Calculated properties

Q: What does PBE0-D3(BJ)/SMD//B3LYP-D4 give for aqueous Mo-O scission with OH⁻ as the etching species (MoO2(OH)-OMoO2OH cluster for MoO3) (no further explicit waters, etchant at 1 mol/L, hydrolysis) (remark: this method missed its lab check; the change with temperature is unreliable; the metal has fewer neighbors than in many solids, so may react far more easily than its film; the metal may hold too few waters; with so few waters the barrier may be far off; ωB97M-V's barriers on metals are below measured ones; forms with a further bridge, which can be much lower, were left out)?
A: The log10 of the Eyring rate constant per bond (s⁻¹) at 80 °C and 1 M etchant is 8.8.

Task: estimate the ωB97M-V/C-PCM//B3LYP-D4 result for HO2⁻ cleavage of the Si–N bond in Si(NHSiH3)(NH2)2–NHSiH3 (Si3N4 cluster model) in aqueous solution, without O–O bond scission (3 further explicit waters, etchant at 1 mol/L, associative path) (remark: this method missed its lab check; the change with temperature is unreliable; ωB97M-V's Si-N barriers are far below those from measured etch rates).
Answer: log10 of the Eyring rate constant per bond (s⁻¹) at 80 °C and 1 M etchant 2.8

Task: estimate the LC-ωPBE-D3(BJ)/SMD//B3LYP-D4 result for Si-O bond scission in Si(CH3)(OH)2-OSi(OH)3 (low-k SiCOH cluster model) by aqueous HF2⁻ in the presence of NH4⁺ (3 further explicit waters, etchant at 1 mol/L, its parts already together, associative path) (remark: this method missed its lab check; the change with temperature is unreliable).
Answer: per-bond log10 TST rate (rate in s⁻¹) for 1 M preassociated etchant at T = 80 °C 2.4

Q: What does PBE0-D3(BJ)/SMD//B3LYP-D4 give for Ge(OH)3–OGe(OH)3 + H2O (aqueous Ge–O cleavage, GeO2 cluster model) (6 further explicit waters, in pure water, associative path) (remark: this method missed its lab check; the change with temperature is unreliable)?
A: The log10(k_Eyring/s⁻¹) per bond at 80 °C in pure water is 6.1 and the log10(k_Eyring/s⁻¹) per bond at 160 °C in pure water is 5.0.

Q: What does LC-ωPBE-D3(BJ)/SMD//B3LYP-D4 give for the wet-etch step in which aqueous OH⁻ with N(CH3)4⁺ cleaves the Ge-Ge bond of Ge(GeH3)2(OH)-GeH3 (cluster model of Ge) (3 further explicit waters, etchant at 1 mol/L, its parts already together, direct path with no adduct) (remark: this method missed its lab check; the change with temperature is unreliable; ωB97M-V's barriers for Ge and SiGe are far above those from measured etch rates)?
A: The per-bond log10 TST rate (rate in s⁻¹) for 1 M preassociated etchant at T = 80 °C is -0.8.

Q: What does ωB97M-V/C-PCM//B3LYP-D4 give for the cleavage of the Zn–O bond in the Zn(OH)(H2O)2–OZn(OH)(H2O)2 cluster (a model of In, Ga, Zn or Sn oxide, e.g. IGZO or ITO) by aqueous H2PO4⁻ (3 further explicit waters, etchant at 1 mol/L, a path on which the metal first binds the new group) (remark: this method missed its lab check; the change with temperature is unreliable; the metal has fewer neighbors than in many solids, so may react far more easily than its film; the metal may hold too few waters; ωB97M-V's barriers on metals are below measured ones; forms with a further bridge, which can be much lower, were left out)?
A: The log10 of the Eyring rate constant per bond (s⁻¹) at 80 °C and 1 M etchant is 7.8.

Q: What does ωB97M-V/C-PCM//B3LYP-D4 give for strained SiO2 cluster model SiF2O(SiH2O) (ring), Si-O bond of SiF2-O, aqueous cleavage by HF with H3O⁺ (3 further explicit waters, etchant at 1 mol/L, its parts already together, associative path) (remark: this method missed its lab check; the change with temperature is unreliable; rough, as its top isn't a saddle)?
A: The per-bond log10 TST rate (rate in s⁻¹) for 1 M preassociated etchant at T = 80 °C is 5.8.

Task: estimate the PBE0-D3(BJ)/SMD//B3LYP-D4 result for the reaction in which the F⁻ anion, accompanied by the NH4⁺ cation, splits the Si–C bond of Si(OH)F2–CH3 (a cluster model of a low-dielectric-constant organosilicate) in water (3 further explicit waters, etchant at 1 mol/L, its parts already together, associative path) (remark: this method missed its lab check; the change with temperature is unreliable).
Answer: per-bond log10 TST rate (rate in s⁻¹) for 1 M preassociated etchant at T = 80 °C -11.4

Q: What does r2SCAN-D4/SMD//B3LYP-D4 give for the aqueous cleavage of the Ti-O bond of TiF3-OTi(OH)3 (a cluster model of TiO2) by HF2⁻ (3 further explicit waters, etchant at 1 mol/L, a path on which the metal first binds the new group) (remark: this method missed its lab check; the change with temperature is unreliable; the metal has fewer neighbors than in many solids, so may react far more easily than its film; the metal may hold too few waters; ωB97M-V's barriers on metals are below measured ones; forms with a further bridge, which can be much lower, were left out)?
A: The log10 of the Eyring rate constant per bond (s⁻¹) at 80 °C and 1 M etchant is 3.7.

Q: What does LC-ωPBE-D3(BJ)/SMD//B3LYP-D4 give for the aqueous cleavage of the Sn-O bond of Sn(CH3)2(OH)-OSn(OH)2CH3 (a cluster model of a tin-oxo resist) by OH⁻ (3 further explicit waters, etchant at 1 mol/L, hydrolysis) (remark: this method missed its lab check; the change with temperature is unreliable; rough, as its top isn't a saddle; the metal has fewer neighbors than in many solids, so may react far more easily than its film; the metal may hold too few waters; ωB97M-V's barriers on metals are below measured ones; forms with a further bridge, which can be much lower, were left out)?
A: The log10 of the Eyring rate constant per bond (s⁻¹) at 80 °C and 1 M etchant is 10.9.

Q: What does PBE0-D3(BJ)/SMD//B3LYP-D4 give for the aqueous cleavage of the Al-N bond of AlF2(H2O)-NHAl(OH)2(H2O) (a cluster model of AlN) by HF2⁻ (3 further explicit waters, etchant at 1 mol/L, a path on which the metal first binds the new group) (remark: this method missed its lab check; the change with temperature is unreliable; the metal has fewer neighbors than in many solids, so may react far more easily than its film; the metal may hold too few waters; ωB97M-V's barriers on metals are below measured ones; forms with a further bridge, which can be much lower, were left out)?
A: The log10 of the Eyring rate constant per bond (s⁻¹) at 80 °C and 1 M etchant is 7.7.

Q: What does ωB97M-V/C-PCM//B3LYP-D4 give for the breaking of the Si–F bond in Si(OH)3-F by aqueous OH⁻ (no further explicit waters, etchant at 1 mol/L, associative path) (remark: this method missed its lab check; the change with temperature is unreliable; with so few waters the barrier may be far off)?
A: The log10 of the Eyring rate constant per bond (s⁻¹) at 80 °C and 1 M etchant is 4.9.